Simulation summary

Compound; Case; Functional; Remark; Quadrupole coupling C_Q of ¹¹⁵In [MHz]
amorphous In-Ga mixed oxide with a molar In-to-Ga ratio of 2:1; "In atom (bonded to 6 O; to 5 O without the defect; 3.36 Å from the defect) at an O vacancy (charge 0; the missing O was bonded to 1 In and 2 Ga; nearest metals In at 1.7 Å, Ga at 1.8 Å, Ga at 2.5 Å, Ga at 3.3 Å and In at 3.4 Å)"; LAK on r²SCAN geometries; "such values missed their lab check, which had only other elements; a learned potential made the glass; includes a lasting rearrangement of the glass"; -236
amorphous In-Ga mixed oxide with a molar In-to-Ga ratio of 1:1; "In atom (bonded to 5 O; 3.87 Å from the defect) at an O vacancy holding one H (charge -1; as H on metal; the missing O was bonded to 4 In; nearest metals In at 2.1 Å, In at 2.3 Å, In at 2.3 Å, In at 2.6 Å and Ga at 3.1 Å)"; HSE06 on r²SCAN geometries; "such values missed their lab check, which had only other elements; a learned potential made the glass; it may ionize in a larger cell; metals trap two of the electrons, and in HSE06 such forms are almost never as stable as charge +1"; -131
amorphous In-Ga-Zn oxide (In:Ga:Zn = 5:1:3); "In atom (bonded to 5 O; 2.95 Å from the defect) at an O vacancy (charge +2; the missing O was bonded to 1 Ga and 2 Zn; nearest metals Zn at 2.4 Å, Zn at 2.5 Å, Ga at 2.7 Å, In at 2.9 Å and Ga at 3.4 Å)"; HSE06 on r²SCAN geometries; "such values missed their lab check, which had only other elements; a learned potential made the glass"; 271
amorphous In-Ga-Zn-O (In:Ga:Zn = 2:1:1); "In atom (bonded to 6 O; 2.76 Å from the defect) at interstitial H (charge +1; as a hydroxyl; nearest metals In at 2.4 Å, In at 2.5 Å, Ga at 2.6 Å, In at 2.8 Å and In at 3.0 Å)"; LAK on r²SCAN geometries; "such values missed their lab check, which had only other elements; a learned potential made the glass"; 200